Simulation summary

1. SrB2S4 (I4/m): r²SCAN first-neighbor distance r(B–S) 1.93 Å, first-neighbor distance r(Sr–S) 3.02 Å
2. Sc2NH2 (P-3m1): r²SCAN first-neighbor distance r(Sc–H) 2.05 Å, first-neighbor distance r(Sc–N) 2.25 Å
3. triclinic MnMgBiO6 (P-1, no. 2): r²SCAN first-neighbor distance r(Mn–O) 1.85 Å, first-neighbor distance r(Mg–O) 2.06 Å, first-neighbor distance r(Bi–O) 2.08 Å
4. monoclinic Pr2B5 (C2/c, no. 15): r²SCAN B–B nearest-neighbor distance 1.60 Å, first-neighbor distance r(Pr–B) 2.71 Å
5. Ca2Pd6Sn (P-3m1): r²SCAN first-neighbor distance r(Pd–Sn) 2.59 Å, first-neighbor distance r(Ca–Pd) 3.00 Å
6. monoclinic Mg2K2PoO6 (C2/m, no. 12): r²SCAN first-neighbor distance r(Po–O) 2.06 Å, first-neighbor distance r(Mg–O) 2.12 Å, first-neighbor distance r(K–O) 2.69 Å
7. cubic PtPdNi4 (F-43m, no. 216): r²SCAN Ni–Ni nearest-neighbor distance 2.34 Å, first-neighbor distance r(Ni–Pd) 2.74 Å, first-neighbor distance r(Ni–Pt) 2.74 Å
8. orthorhombic Ga4NiNd (Cmcm, no. 63): r²SCAN first-neighbor distance r(Ni–Ga) 2.31 Å, Ga–Ga nearest-neighbor distance 2.57 Å, first-neighbor distance r(Nd–Ga) 2.96 Å
9. Y2Sc2O (P4/mmm): r²SCAN first-neighbor distance r(Sc–O) 2.11 Å, first-neighbor distance r(Y–O) 2.54 Å, first-neighbor distance r(Y–Sc) 3.31 Å
10. orthorhombic Pt3Pd4Zr (Immm, no. 71): r²SCAN first-neighbor distance r(Pd–Pt) 2.77 Å, Pt–Pt nearest-neighbor distance 2.77 Å, Pd–Pd nearest-neighbor distance 2.78 Å, first-neighbor distance r(Zr–Pd) 2.79 Å
11. orthorhombic ordered Ta0.75Nb0.25W (Pmmm, no. 47): r²SCAN first-neighbor distance r(Nb–W) 2.79 Å, first-neighbor distance r(Ta–W) 2.79 Å
12. La2HfCo9 (R-3m): r²SCAN Co–Co nearest-neighbor distance 2.35 Å, first-neighbor distance r(Hf–Co) 2.79 Å, first-neighbor distance r(La–Co) 2.89 Å
13. tetragonal C8H24FeGe4N2S10 (I-4, no. 82): r²SCAN+rVV10 first-neighbor distance r(H–C) 1.09 Å, first-neighbor distance r(N–C) 1.49 Å, first-neighbor distance r(Ge–S) 2.17 Å, first-neighbor distance r(Fe–S) 2.31 Å
14. FeNi6Pt (P-6m2): r²SCAN Ni–Ni nearest-neighbor distance 2.49 Å, first-neighbor distance r(Fe–Ni) 2.53 Å, first-neighbor distance r(Ni–Pt) 2.53 Å
15. tetragonal ZnCo2Nb (P4/mmm, no. 123): r²SCAN first-neighbor distance r(Co–Zn) 2.55 Å, first-neighbor distance r(Nb–Co) 2.60 Å
16. WPt3Cu2 (P4/mmm): r²SCAN first-neighbor distance r(Pt–Cu) 2.61 Å, first-neighbor distance r(W–Pt) 2.74 Å